Simulation summary

* SiH [P-3m1], free-standing 2D crystal, number of layers: 1: r2SCAN+rVV10 electron affinity (EA) 2.84 eV
* ordered In$_{0.5}$Ga$_{0.5}$N (11-20) [P3m1], 5.1 Å thick film: GGA-PBE electron affinity (EA) 4.71 eV
* SiO$_{2}$, (0001) slab, around 7 angstroms thick, outermost oxygen swapped out for sulfur: r²SCAN electron affinity (EA) 4.15 eV
* YCrO3 [Pnma], (100) surface, 5.5 Å film: GGA-PBEsol (remark: not the ground state) electron affinity (EA) 3.41 eV